## amorphous HfO2 with 6.7 OH per nm², reaction C6H6O3P* + H* → C6H6 + HO3P* at a full inhibitor layer of phenylphosphonic acid (bound by PhPO3H2 + OH* → PC6H5O3* + H* + H2O; 3.3 per nm²), 1.19 nm² cell
rev-vdW-DF2//r2SCAN+rVV10 results
remark: r2SCAN+rVV10 missed its lab check on layers' densities and losses; one patch of a glass that a learned potential made; other bonds change too
reaction energy with products adsorbed: 1.93 eV
reaction energy after desorption of the gaseous product: 2.37 eV
E_des of the gaseous product: 0.45 eV

## (101) surface of α-cristobalite SiO₂ at a coverage of 4.9 OCH₃ nm⁻², reaction MoOCl4 → MoOCl4* (with its Mo=O added across a bond of the surface's Si, which opens), 1.63 nm² periodic slab model
r2SCAN+rVV10 results
remark: not checked against measurements
reaction energy from the separated reactants to the adsorbed products: 0.84 eV